Relaxed structures from a DFT study of Pd at the coincidence interface of Ru(0001) with bcc Ta(110)

They can include metastable forms and reference structures, such as a clean host or a free molecule. Learned potentials proposed many of the starting structures, and made any amorphous part.

A periodic cell (PdRu83Ta40), relaxed in r2SCAN with the first 22 atoms held:
124
Lattice="-4.0563 7.0257 0 -6.7605 -7.0257 0 -0.5443 -0.341 24.4468" pbc="T T T"
Ta -5.84 -5.061 20.402
Ta -8.843 -3.606 20.443
Ta -6.482 -2.196 20.449
Ta -9.472 -0.865 20.43
Ta -4.063 -0.865 20.43
Ta -7.08 0.648 20.432
Ta -1.671 0.648 20.432
Ta -4.488 1.965 20.402
Ta -7.491 3.42 20.443
Ta -5.131 4.83 20.449
Ru -6.695 -4.581 22.696
Ru -5.197 -2.349 22.712
Ru -7.977 -2.241 22.729
Ru -2.569 -2.241 22.729
Ru -9.255 0.135 22.736
Ru -3.846 0.135 22.736
Ru -7.994 2.344 22.735
Ru -2.585 2.344 22.735
Ru -5.344 2.445 22.696
Ru -3.846 4.677 22.712
Ru -6.494 -0.021 22.759
Ru -1.085 -0.021 22.759
Ru -6.045 -5.844 0.427
Ru -7.43 -3.504 0.419
Ru -4.717 -3.526 0.414
Ru -8.763 -1.157 0.421
Ru -6.044 -1.191 0.426
Ru -3.355 -1.158 0.421
Ru -7.377 1.159 0.443
Ru -4.694 1.182 0.427
Ru -1.968 1.161 0.441
Ru -6.078 3.522 0.422
Ru -3.365 3.499 0.41
Ru -4.692 5.835 0.426
Ru -6.063 -4.288 2.53
Ru -7.41 -1.954 2.524
Ru -4.697 -1.961 2.524
Ru -2.001 -1.954 2.525
Ru -8.755 0.388 2.531
Ru -6.046 0.38 2.535
Ru -3.345 0.389 2.528
Ru -0.637 0.38 2.532
Ru -7.411 2.726 2.529
Ru -4.709 2.737 2.53
Ru -2.002 2.727 2.537
Ru -3.344 5.064 2.523
Ru -6.058 -5.86 4.675
Ru -7.41 -3.52 4.676
Ru -4.708 -3.518 4.675
Ru -8.763 -1.177 4.679
Ru -6.055 -1.177 4.674
Ru -3.355 -1.179 4.671
Ru -7.412 1.163 4.673
Ru -4.707 1.166 4.673
Ru -2.002 1.163 4.669
Ru -6.06 3.504 4.675
Ru -3.358 3.508 4.673
Ru -4.704 5.848 4.672
Ru -6.056 -4.302 6.818
Ru -7.403 -1.965 6.807
Ru -4.703 -1.959 6.818
Ru -1.996 -1.969 6.812
Ru -8.771 0.376 6.823
Ru -6.067 0.39 6.816
Ru -3.36 0.377 6.808
Ru -0.66 0.387 6.809
Ru -7.419 2.728 6.823
Ru -4.706 2.722 6.816
Ru -2.007 2.729 6.82
Ru -3.353 5.069 6.812
Ru -6.083 -5.872 8.93
Ru -7.409 -3.533 8.907
Ru -4.719 -3.505 8.93
Ru -8.733 -1.205 8.917
Ru -6.056 -1.17 8.915
Ru -3.326 -1.193 8.901
Ru -7.445 1.171 8.921
Ru -4.717 1.151 8.931
Ru -2.037 1.171 8.897
Ru -6.062 3.48 8.925
Ru -3.371 3.515 8.901
Ru -4.709 5.85 8.913
Ru -6.04 -4.363 11.091
Ru -7.278 -2.008 11.073
Ru -4.652 -1.874 11.062
Ru -8.82 0.323 11.057
Ru -3.41 0.323 11.066
Ru -6.164 0.43 11.063
Ru -0.731 0.408 11.054
Ru -4.714 2.649 11.091
Ru -7.461 2.766 11.072
Pd -2.057 2.773 11.149
Ru -5.955 4.97 11.059
Ru -3.351 5.17 11.062
Ta -7.361 -4.275 13.383
Ta -4.972 -2.931 13.36
Ta -8.009 -1.43 13.374
Ta -2.597 -1.428 13.375
Ta -10.828 -0.117 13.387
Ta -5.413 -0.122 13.382
Ta -3.007 1.349 13.378
Ta -8.418 1.354 13.363
Ta -6.04 2.745 13.353
Ta -3.641 4.098 13.354
Ta -5.895 -4.988 15.739
Ta -8.866 -3.603 15.722
Ta -6.455 -2.191 15.737
Ta -9.424 -0.785 15.73
Ta -4.017 -0.783 15.73
Ta -6.965 0.609 15.742
Ta -1.559 0.613 15.746
Ta -4.553 2.039 15.727
Ta -7.51 3.422 15.728
Ta -5.105 4.84 15.737
Ta -7.381 -4.315 18.053
Ta -4.974 -2.893 18.07
Ta -7.935 -1.516 18.07
Ta -2.526 -1.514 18.072
Ta -10.927 -0.088 18.069
Ta -5.519 -0.088 18.068
Ta -8.475 1.315 18.072
Ta -3.067 1.314 18.072
Ta -6.028 2.709 18.051
Ta -3.622 4.131 18.069

A periodic cell (PdRu83Ta40), relaxed in r2SCAN with the first 22 atoms held:
124
Lattice="-4.0563 7.0257 0 -6.7605 -7.0257 0 -0.5443 -0.341 24.4468" pbc="T T T"
Ta -5.84 -5.061 20.402
Ta -8.843 -3.606 20.443
Ta -6.482 -2.196 20.449
Ta -9.472 -0.865 20.43
Ta -4.063 -0.865 20.43
Ta -7.08 0.648 20.432
Ta -1.671 0.648 20.432
Ta -4.488 1.965 20.402
Ta -7.491 3.42 20.443
Ta -5.131 4.83 20.449
Ru -6.695 -4.581 22.696
Ru -5.197 -2.349 22.712
Ru -7.977 -2.241 22.729
Ru -2.569 -2.241 22.729
Ru -9.255 0.135 22.736
Ru -3.846 0.135 22.736
Ru -7.994 2.344 22.735
Ru -2.585 2.344 22.735
Ru -5.344 2.445 22.696
Ru -3.846 4.677 22.712
Ru -6.494 -0.021 22.759
Ru -1.085 -0.021 22.759
Ru -6.041 -5.841 0.427
Ru -7.423 -3.499 0.422
Ru -4.712 -3.523 0.414
Ru -8.757 -1.153 0.42
Ru -6.039 -1.188 0.427
Ru -3.35 -1.153 0.42
Ru -7.372 1.164 0.443
Ru -4.689 1.186 0.424
Ru -1.964 1.164 0.444
Ru -6.071 3.526 0.419
Ru -3.36 3.503 0.411
Ru -4.687 5.839 0.426
Ru -6.052 -4.283 2.53
Ru -4.687 -1.955 2.524
Ru -7.4 -1.946 2.526
Ru -1.991 -1.947 2.524
Ru -8.744 0.395 2.531
Ru -6.036 0.386 2.531
Ru -3.337 0.394 2.528
Ru -0.629 0.386 2.535
Ru -7.4 2.733 2.528
Ru -4.7 2.744 2.539
Ru -1.993 2.733 2.528
Ru -3.336 5.071 2.523
Ru -6.044 -5.849 4.67
Ru -7.396 -3.51 4.676
Ru -4.694 -3.51 4.674
Ru -8.748 -1.167 4.673
Ru -6.042 -1.168 4.672
Ru -3.34 -1.168 4.673
Ru -7.398 1.174 4.677
Ru -4.693 1.175 4.668
Ru -1.988 1.173 4.676
Ru -6.046 3.515 4.675
Ru -3.341 3.517 4.672
Ru -4.689 5.86 4.68
Ru -6.038 -4.291 6.82
Ru -7.383 -1.954 6.814
Ru -1.977 -1.953 6.808
Ru -4.683 -1.948 6.819
Ru -8.747 0.391 6.817
Ru -6.048 0.401 6.81
Ru -3.34 0.389 6.81
Ru -0.644 0.403 6.82
Ru -7.397 2.741 6.82
Ru -4.684 2.734 6.818
Ru -1.988 2.742 6.818
Ru -3.33 5.081 6.812
Ru -6.05 -5.86 8.922
Ru -7.386 -3.52 8.929
Ru -4.696 -3.499 8.924
Ru -8.714 -1.18 8.904
Ru -6.031 -1.156 8.914
Ru -3.307 -1.181 8.898
Ru -7.418 1.192 8.929
Ru -4.7 1.164 8.911
Ru -2.019 1.193 8.93
Ru -6.037 3.501 8.908
Ru -3.337 3.537 8.899
Ru -4.678 5.866 8.92
Ru -6.008 -4.348 11.068
Ru -7.26 -1.998 11.073
Ru -10.056 -1.884 11.065
Ru -4.646 -1.889 11.059
Ru -8.804 0.321 11.062
Ru -3.357 0.296 11.063
Ru -6.135 0.425 11.062
Ru -0.703 0.494 11.058
Pd -4.649 2.679 11.142
Ru -7.428 2.781 11.099
Ru -1.997 2.801 11.093
Ru -5.956 5.047 11.051
Ta -7.406 -4.324 13.356
Ta -5.002 -2.971 13.358
Ta -8.05 -1.475 13.382
Ta -2.634 -1.485 13.382
Ta -10.868 -0.177 13.375
Ta -5.457 -0.175 13.378
Ta -8.454 1.319 13.371
Ta -3.026 1.313 13.362
Ta -6.079 2.696 13.384
Ta -3.647 4.062 13.371
Ta -5.932 -5.012 15.729
Ta -8.887 -3.63 15.726
Ta -6.48 -2.214 15.742
Ta -9.447 -0.808 15.732
Ta -4.039 -0.808 15.729
Ta -6.992 0.586 15.741
Ta -1.582 0.58 15.738
Ta -4.575 2.012 15.722
Ta -7.544 3.396 15.736
Ta -5.127 4.807 15.743
Ta -7.394 -4.326 18.051
Ta -4.987 -2.908 18.071
Ta -7.948 -1.526 18.072
Ta -2.54 -1.527 18.071
Ta -10.941 -0.101 18.069
Ta -5.531 -0.1 18.068
Ta -8.489 1.298 18.071
Ta -3.079 1.301 18.07
Ta -6.039 2.698 18.052
Ta -3.634 4.119 18.071

A periodic cell (PdRu83Ta40), relaxed in r2SCAN with the first 22 atoms held:
124
Lattice="-4.0563 7.0257 0 -6.7605 -7.0257 0 -0.5443 -0.341 24.4468" pbc="T T T"
Ta -5.84 -5.061 20.402
Ta -8.843 -3.606 20.443
Ta -6.482 -2.196 20.449
Ta -9.472 -0.865 20.43
Ta -4.063 -0.865 20.43
Ta -7.08 0.648 20.432
Ta -1.671 0.648 20.432
Ta -4.488 1.965 20.402
Ta -7.491 3.42 20.443
Ta -5.131 4.83 20.449
Ru -6.695 -4.581 22.696
Ru -5.197 -2.349 22.712
Ru -7.977 -2.241 22.729
Ru -2.569 -2.241 22.729
Ru -9.255 0.135 22.736
Ru -3.846 0.135 22.736
Ru -7.994 2.344 22.735
Ru -2.585 2.344 22.735
Ru -5.344 2.445 22.696
Ru -3.846 4.677 22.712
Ru -6.494 -0.021 22.759
Ru -1.085 -0.021 22.759
Ru -6.04 -5.842 0.428
Ru -7.423 -3.501 0.421
Ru -4.711 -3.525 0.415
Ru -8.758 -1.155 0.419
Ru -6.039 -1.19 0.426
Ru -3.349 -1.154 0.417
Ru -7.372 1.162 0.444
Ru -4.688 1.184 0.425
Ru -1.964 1.161 0.44
Ru -6.072 3.524 0.421
Ru -3.359 3.501 0.413
Ru -4.686 5.836 0.426
Ru -6.053 -4.285 2.53
Ru -4.687 -1.958 2.522
Ru -1.991 -1.951 2.525
Ru -7.4 -1.95 2.527
Ru -8.745 0.39 2.53
Ru -6.036 0.382 2.532
Ru -3.336 0.391 2.537
Ru -0.628 0.382 2.531
Ru -7.401 2.73 2.528
Ru -4.7 2.74 2.529
Ru -1.993 2.73 2.528
Ru -3.335 5.067 2.525
Ru -6.044 -5.854 4.668
Ru -7.397 -3.515 4.676
Ru -4.695 -3.515 4.676
Ru -8.749 -1.174 4.673
Ru -6.042 -1.173 4.677
Ru -3.341 -1.176 4.67
Ru -7.398 1.168 4.669
Ru -4.693 1.172 4.665
Ru -1.989 1.169 4.669
Ru -6.045 3.51 4.675
Ru -3.342 3.512 4.683
Ru -4.688 5.852 4.675
Ru -6.04 -4.297 6.82
Ru -7.381 -1.958 6.816
Ru -4.685 -1.952 6.811
Ru -1.974 -1.963 6.806
Ru -8.749 0.385 6.814
Ru -6.051 0.396 6.807
Ru -3.342 0.382 6.81
Ru -0.64 0.395 6.806
Ru -7.396 2.733 6.824
Ru -4.689 2.728 6.817
Ru -1.986 2.735 6.819
Ru -3.334 5.075 6.821
Ru -6.049 -5.864 8.918
Ru -7.391 -3.524 8.927
Ru -4.696 -3.497 8.918
Ru -8.711 -1.187 8.905
Ru -6.032 -1.156 8.929
Ru -3.305 -1.198 8.883
Ru -7.419 1.175 8.924
Ru -4.7 1.157 8.905
Ru -2.009 1.177 8.897
Ru -6.042 3.501 8.925
Ru -3.342 3.524 8.924
Ru -4.689 5.863 8.927
Ru -0.674 0.465 11.042
Ru -5.992 -4.34 11.064
Ru -7.282 -2.029 11.08
Ru -10.042 -1.884 11.057
Ru -4.659 -1.935 11.058
Ru -8.796 0.336 11.058
Pd -3.379 0.318 11.109
Ru -6.12 0.481 11.065
Ru -4.667 2.688 11.057
Ru -7.44 2.776 11.081
Ru -2.028 2.763 11.082
Ru -5.894 4.962 11.105
Ta -7.417 -4.319 13.347
Ta -5.009 -2.96 13.361
Ta -8.052 -1.466 13.381
Ta -2.645 -1.472 13.39
Ta -10.873 -0.162 13.368
Ta -5.475 -0.169 13.381
Ta -8.448 1.326 13.368
Ta -3.054 1.356 13.413
Ta -6.06 2.713 13.352
Ta -3.665 4.074 13.361
Ta -5.931 -5.003 15.726
Ta -8.892 -3.617 15.73
Ta -6.48 -2.206 15.744
Ta -9.454 -0.796 15.729
Ta -4.044 -0.799 15.735
Ta -6.996 0.588 15.738
Ta -1.588 0.597 15.737
Ta -4.578 2.025 15.734
Ta -7.536 3.4 15.726
Ta -5.13 4.82 15.743
Ta -7.393 -4.321 18.053
Ta -4.985 -2.904 18.07
Ta -7.951 -1.525 18.07
Ta -2.54 -1.524 18.071
Ta -10.942 -0.092 18.067
Ta -5.532 -0.097 18.069
Ta -8.488 1.305 18.069
Ta -3.079 1.307 18.073
Ta -6.04 2.701 18.052
Ta -3.636 4.126 18.072

A periodic cell (PdRu83Ta40), relaxed in r2SCAN with the first 22 atoms held:
124
Lattice="-4.0563 7.0257 0 -6.7605 -7.0257 0 -0.5443 -0.341 24.4468" pbc="T T T"
Ta -5.84 -5.061 20.402
Ta -8.843 -3.606 20.443
Ta -6.482 -2.196 20.449
Ta -9.472 -0.865 20.43
Ta -4.063 -0.865 20.43
Ta -7.08 0.648 20.432
Ta -1.671 0.648 20.432
Ta -4.488 1.965 20.402
Ta -7.491 3.42 20.443
Ta -5.131 4.83 20.449
Ru -6.695 -4.581 22.696
Ru -5.197 -2.349 22.712
Ru -7.977 -2.241 22.729
Ru -2.569 -2.241 22.729
Ru -9.255 0.135 22.736
Ru -3.846 0.135 22.736
Ru -7.994 2.344 22.735
Ru -2.585 2.344 22.735
Ru -5.344 2.445 22.696
Ru -3.846 4.677 22.712
Ru -6.494 -0.021 22.759
Ru -1.085 -0.021 22.759
Ru -6.039 -5.838 0.427
Ru -7.422 -3.498 0.422
Ru -4.71 -3.521 0.413
Ru -8.756 -1.152 0.417
Ru -6.037 -1.185 0.426
Ru -3.347 -1.152 0.421
Ru -7.37 1.166 0.443
Ru -4.687 1.187 0.428
Ru -1.962 1.166 0.443
Ru -6.07 3.528 0.423
Ru -3.357 3.506 0.411
Ru -4.684 5.84 0.422
Ru -6.05 -4.279 2.532
Ru -4.684 -1.952 2.525
Ru -7.397 -1.943 2.525
Ru -1.987 -1.943 2.524
Ru -8.742 0.398 2.528
Ru -6.034 0.39 2.533
Ru -3.334 0.398 2.528
Ru -0.624 0.39 2.532
Ru -7.398 2.737 2.529
Ru -4.697 2.748 2.529
Ru -1.989 2.737 2.527
Ru -3.332 5.074 2.533
Ru -6.04 -5.843 4.675
Ru -7.392 -3.507 4.682
Ru -4.69 -3.504 4.676
Ru -8.743 -1.162 4.671
Ru -6.036 -1.162 4.671
Ru -3.336 -1.163 4.672
Ru -7.391 1.181 4.671
Ru -4.687 1.182 4.667
Ru -1.984 1.179 4.67
Ru -6.042 3.52 4.68
Ru -3.337 3.52 4.672
Ru -4.686 5.865 4.67
Ru -6.036 -4.286 6.828
Ru -7.376 -1.945 6.805
Ru -4.679 -1.938 6.817
Ru -1.969 -1.945 6.806
Ru -8.74 0.397 6.808
Ru -6.041 0.408 6.813
Ru -3.334 0.397 6.814
Ru -0.637 0.41 6.811
Ru -4.682 2.742 6.814
Ru -1.982 2.747 6.821
Ru -7.389 2.75 6.824
Ru -3.325 5.089 6.814
Ru -6.043 -5.86 8.93
Ru -7.389 -3.503 8.94
Ru -4.688 -3.483 8.919
Ru -8.699 -1.164 8.886
Ru -3.295 -1.175 8.906
Ru -6.028 -1.149 8.92
Ru -7.408 1.194 8.915
Ru -4.686 1.18 8.918
Ru -2.006 1.189 8.917
Ru -6.025 3.518 8.935
Ru -3.337 3.542 8.898
Ru -4.675 5.885 8.899
Ru -6.075 0.503 11.041
Ru -5.996 -4.341 11.064
Ru -7.245 -1.999 11.099
Pd -10.035 -1.859 11.113
Ru -4.63 -1.879 11.056
Ru -3.377 0.338 11.062
Ru -8.737 0.393 11.057
Ru -0.714 0.529 11.079
Ru -4.638 2.699 11.075
Ru -7.446 2.767 11.08
Ru -2.015 2.761 11.074
Ru -5.939 5.042 11.069
Ta -7.419 -4.343 13.347
Ta -6.067 2.689 13.348
Ta -5.023 -2.977 13.355
Ta -8.065 -1.487 13.393
Ta -2.655 -1.49 13.377
Ta -10.895 -0.187 13.385
Ta -5.485 -0.188 13.369
Ta -8.474 1.307 13.377
Ta -3.057 1.306 13.38
Ta -3.668 4.021 13.397
Ta -5.941 -5.02 15.723
Ta -8.901 -3.643 15.732
Ta -6.489 -2.224 15.741
Ta -9.462 -0.821 15.737
Ta -4.054 -0.825 15.728
Ta -7.006 0.571 15.738
Ta -1.596 0.57 15.742
Ta -4.59 1.997 15.731
Ta -7.546 3.384 15.728
Ta -5.137 4.794 15.742
Ta -7.399 -4.334 18.052
Ta -4.993 -2.913 18.069
Ta -7.954 -1.534 18.071
Ta -2.546 -1.537 18.07
Ta -10.945 -0.107 18.07
Ta -5.537 -0.105 18.067
Ta -8.494 1.294 18.069
Ta -3.086 1.292 18.072
Ta -6.047 2.69 18.053
Ta -3.641 4.111 18.075

A periodic cell (PdRu83Ta40), relaxed in r2SCAN with the first 22 atoms held:
124
Lattice="-4.0563 7.0257 0 -6.7605 -7.0257 0 -0.5443 -0.341 24.4468" pbc="T T T"
Ta -5.84 -5.061 20.402
Ta -8.843 -3.606 20.443
Ta -6.482 -2.196 20.449
Ta -9.472 -0.865 20.43
Ta -4.063 -0.865 20.43
Ta -7.08 0.648 20.432
Ta -1.671 0.648 20.432
Ta -4.488 1.965 20.402
Ta -7.491 3.42 20.443
Ta -5.131 4.83 20.449
Ru -6.695 -4.581 22.696
Ru -5.197 -2.349 22.712
Ru -7.977 -2.241 22.729
Ru -2.569 -2.241 22.729
Ru -9.255 0.135 22.736
Ru -3.846 0.135 22.736
Ru -7.994 2.344 22.735
Ru -2.585 2.344 22.735
Ru -5.344 2.445 22.696
Ru -3.846 4.677 22.712
Ru -6.494 -0.021 22.759
Ru -1.085 -0.021 22.759
Ru -6.041 -5.842 0.425
Ru -7.424 -3.501 0.422
Ru -4.712 -3.524 0.414
Ru -8.758 -1.155 0.419
Ru -6.039 -1.189 0.425
Ru -3.35 -1.155 0.42
Ru -7.372 1.163 0.444
Ru -4.689 1.184 0.428
Ru -1.963 1.162 0.44
Ru -6.072 3.524 0.423
Ru -3.36 3.501 0.414
Ru -4.687 5.837 0.423
Ru -6.053 -4.284 2.529
Ru -4.688 -1.956 2.525
Ru -7.401 -1.949 2.527
Ru -1.992 -1.948 2.524
Ru -8.746 0.392 2.529
Ru -6.037 0.383 2.534
Ru -3.337 0.393 2.529
Ru -0.629 0.384 2.541
Ru -7.402 2.732 2.529
Ru -4.702 2.742 2.529
Ru -1.993 2.732 2.527
Ru -3.336 5.069 2.523
Ru -6.045 -5.852 4.665
Ru -7.398 -3.512 4.682
Ru -4.694 -3.511 4.676
Ru -8.749 -1.172 4.679
Ru -6.043 -1.171 4.673
Ru -3.342 -1.172 4.676
Ru -7.399 1.171 4.671
Ru -4.694 1.174 4.667
Ru -1.992 1.173 4.668
Ru -6.047 3.513 4.676
Ru -3.344 3.514 4.675
Ru -4.69 5.854 4.672
Ru -6.039 -4.294 6.815
Ru -7.385 -1.961 6.817
Ru -1.978 -1.957 6.808
Ru -4.682 -1.947 6.819
Ru -8.751 0.389 6.809
Ru -6.053 0.397 6.811
Ru -3.344 0.388 6.808
Ru -0.645 0.4 6.81
Ru -7.399 2.738 6.825
Ru -4.689 2.731 6.822
Ru -1.993 2.741 6.819
Ru -3.336 5.074 6.815
Ru -6.052 -5.856 8.899
Ru -7.391 -3.533 8.94
Ru -4.697 -3.495 8.922
Ru -8.715 -1.183 8.906
Ru -6.038 -1.162 8.917
Ru -3.297 -1.179 8.914
Ru -7.422 1.181 8.92
Ru -4.704 1.159 8.918
Ru -2.024 1.193 8.897
Ru -6.039 3.505 8.925
Ru -3.349 3.524 8.923
Ru -4.683 5.866 8.9
Ru -6.121 0.463 11.046
Ru -5.976 -4.328 11.081
Ru -7.269 -2.024 11.078
Ru -10.042 -1.906 11.056
Ru -4.642 -1.894 11.058
Ru -8.793 0.333 11.054
Ru -3.42 0.347 11.074
Pd -0.719 0.473 11.098
Ru -4.662 2.655 11.079
Ru -7.425 2.782 11.071
Ru -2.057 2.818 11.1
Ru -5.928 4.991 11.081
Ta -7.406 -4.299 13.344
Ta -4.997 -2.957 13.361
Ta -8.048 -1.471 13.384
Ta -2.638 -1.465 13.373
Ta -10.859 -0.164 13.42
Ta -5.46 -0.163 13.375
Ta -8.456 1.321 13.362
Ta -3.056 1.342 13.372
Ta -6.06 2.71 13.351
Ta -3.666 4.082 13.369
Ta -5.928 -5.011 15.724
Ta -8.886 -3.626 15.728
Ta -6.477 -2.208 15.74
Ta -9.441 -0.806 15.744
Ta -4.041 -0.805 15.727
Ta -6.988 0.59 15.737
Ta -1.581 0.59 15.737
Ta -4.58 2.021 15.725
Ta -7.536 3.4 15.73
Ta -5.126 4.823 15.744
Ta -7.391 -4.324 18.052
Ta -4.986 -2.906 18.069
Ta -7.947 -1.525 18.071
Ta -2.539 -1.526 18.071
Ta -10.94 -0.095 18.071
Ta -5.53 -0.098 18.066
Ta -8.486 1.304 18.07
Ta -3.077 1.302 18.07
Ta -6.037 2.702 18.05
Ta -3.633 4.12 18.072

A periodic cell (PdRu83Ta40), relaxed in r2SCAN with the first 22 atoms held:
124
Lattice="-4.0563 7.0257 0 -6.7605 -7.0257 0 -0.5443 -0.341 24.4468" pbc="T T T"
Ta -5.84 -5.061 20.402
Ta -8.843 -3.606 20.443
Ta -6.482 -2.196 20.449
Ta -9.472 -0.865 20.43
Ta -4.063 -0.865 20.43
Ta -7.08 0.648 20.432
Ta -1.671 0.648 20.432
Ta -4.488 1.965 20.402
Ta -7.491 3.42 20.443
Ta -5.131 4.83 20.449
Ru -6.695 -4.581 22.696
Ru -5.197 -2.349 22.712
Ru -7.977 -2.241 22.729
Ru -2.569 -2.241 22.729
Ru -9.255 0.135 22.736
Ru -3.846 0.135 22.736
Ru -7.994 2.344 22.735
Ru -2.585 2.344 22.735
Ru -5.344 2.445 22.696
Ru -3.846 4.677 22.712
Ru -6.494 -0.021 22.759
Ru -1.085 -0.021 22.759
Ru -6.044 -5.842 0.427
Ru -7.427 -3.501 0.418
Ru -4.715 -3.524 0.414
Ru -8.76 -1.155 0.418
Ru -6.043 -1.189 0.423
Ru -3.352 -1.155 0.42
Ru -7.375 1.162 0.443
Ru -4.691 1.184 0.428
Ru -1.967 1.162 0.444
Ru -6.075 3.525 0.421
Ru -3.363 3.501 0.414
Ru -4.69 5.837 0.426
Ru -6.058 -4.285 2.53
Ru -7.405 -1.95 2.532
Ru -4.693 -1.958 2.524
Ru -1.997 -1.951 2.527
Ru -8.75 0.392 2.528
Ru -6.042 0.383 2.533
Ru -3.343 0.392 2.53
Ru -0.634 0.383 2.532
Ru -7.407 2.73 2.53
Ru -4.707 2.741 2.531
Ru -1.998 2.731 2.527
Ru -3.34 5.068 2.523
Ru -6.052 -5.853 4.668
Ru -7.406 -3.518 4.673
Ru -4.702 -3.515 4.683
Ru -8.758 -1.172 4.67
Ru -6.049 -1.172 4.671
Ru -3.348 -1.173 4.672
Ru -7.406 1.17 4.677
Ru -4.7 1.173 4.669
Ru -1.999 1.169 4.67
Ru -6.054 3.511 4.678
Ru -3.351 3.512 4.678
Ru -4.698 5.853 4.671
Ru -6.05 -4.298 6.818
Ru -7.393 -1.961 6.807
Ru -4.695 -1.951 6.817
Ru -1.986 -1.958 6.814
Ru -8.762 0.386 6.81
Ru -6.058 0.395 6.809
Ru -3.352 0.384 6.814
Ru -0.653 0.395 6.812
Ru -7.412 2.735 6.83
Ru -4.696 2.73 6.823
Ru -2.001 2.733 6.818
Ru -3.344 5.075 6.811
Ru -6.071 -5.863 8.916
Ru -7.401 -3.538 8.903
Ru -4.716 -3.495 8.939
Ru -8.724 -1.181 8.879
Ru -6.041 -1.164 8.902
Ru -3.317 -1.186 8.907
Ru -7.435 1.171 8.928
Ru -4.713 1.159 8.92
Ru -2.026 1.181 8.92
Ru -6.051 3.499 8.927
Ru -3.351 3.532 8.928
Ru -4.698 5.862 8.916
Ru -5.992 -4.4 11.094
Pd -7.291 -2.031 11.11
Ru -10.064 -1.877 11.052
Ru -4.624 -1.892 11.072
Ru -8.828 0.349 11.057
Ru -3.399 0.346 11.063
Ru -6.109 0.482 11.069
Ru -0.727 0.465 11.058
Ru -4.675 2.662 11.064
Ru -2.063 2.742 11.088
Ru -7.445 2.781 11.081
Ru -5.93 5.005 11.068
Ta -7.393 -4.316 13.348
Ta -6.037 2.723 13.349
Ta -3.631 4.087 13.349
Ta -4.969 -2.959 13.356
Ta -2.617 -1.453 13.379
Ta -8.031 -1.45 13.424
Ta -10.848 -0.144 13.384
Ta -5.435 -0.149 13.382
Ta -8.421 1.323 13.376
Ta -3.029 1.339 13.372
Ta -5.917 -4.997 15.728
Ta -8.877 -3.613 15.723
Ta -6.469 -2.202 15.734
Ta -9.44 -0.793 15.741
Ta -4.025 -0.794 15.73
Ta -6.979 0.59 15.746
Ta -1.572 0.596 15.741
Ta -4.564 2.03 15.73
Ta -7.52 3.408 15.725
Ta -5.117 4.823 15.739
Ta -7.387 -4.321 18.052
Ta -4.982 -2.899 18.069
Ta -7.94 -1.523 18.072
Ta -2.534 -1.52 18.07
Ta -10.933 -0.094 18.07
Ta -5.524 -0.092 18.07
Ta -8.481 1.309 18.073
Ta -3.072 1.311 18.07
Ta -6.036 2.705 18.051
Ta -3.629 4.124 18.071
